First-principles data

formula; symmetry; case; functional; remark; result
HgTi2OTe2; P4/mmm; -; DFT-r2SCAN; -; "ρ_calc 6.31 g/cc; E_hull (compound itself excluded from the hull) -10 meV per atom; atomisation energy per atom 4.23 eV/atom; DOS(E_F) 0.03 per eV per atom"
LiNiVF6; P42nm; -; r2SCAN+U; -; magnetic moment per atom 0.00 μB/atom
triclinic CeP5O14; -; -; DFT-r2SCAN; the magnetic order is undecided; magnetic moment per atom 0.05 μB/atom
Ni2CoAlSe4; P1; -; DFT-r2SCAN; -; "E_hull (compound itself excluded from the hull) 66 meV per atom; DOS(E_F) 0.20 per eV per atom"
Ca(OH)Cl; P63mc; -; DFT-r2SCAN; -; average volume per atom 15.9 Å3/atom
BiSeI; Pnma; -; r2SCAN+rVV10; -; compression modulus 21 GPa
NaFeO2; Pna21; transition: Néel; r2SCAN linear response; -; "paramagnetic Curie temperature θ_p from linear-response theory -1364 K; magnon bandwidth from linear-response theory 163 meV; linear-response magnon speed 49.1 km/s"
Na2Be5As4; Imm2; -; DFT-PBE; -; magnetic moment per atom 0.00 μB/atom
ScRu2Si2; I4/mmm; -; DFT-r2SCAN; -; average volume per atom 15.7 Å3/atom
CuBe(210) surface; Pm-3m; -; DFT-PBE; -; work function 4.63 eV
Ba2HfTe4; Cmmm; -; r2SCAN+rVV10; -; average volume per atom 43.7 Å3/atom
Na2CaC; Fm-3m; -; r2SCAN+rVV10; -; magnetic moment per atom 0.00 μB/atom